First-principles data

When an α-In2Se3-type In2S3 bilayer with AbBcA BaCcB stacking and the fourfold-coordinated cations of both layers away from the interface (+2% in-plane biaxial strain, sites labeled bottom to top, uppercase for anions and lowercase for cations) is calculated with DFT-LDA (remark: not checked against measurements), the distance from the top atomic plane of the lower layer to the bottom atomic plane of the upper layer is 2.708 Å, the dipole potential step (upper vacuum relative to lower vacuum) is 10.2 mV, the interlayer shear mode (SM) frequency for rigid layers is 17.8 cm-1, the rigid-layer breathing mode frequency is 28.0 cm-1 and the change in average atomic-site electrostatic potential from the bottom layer to the top layer is 10.6 mV.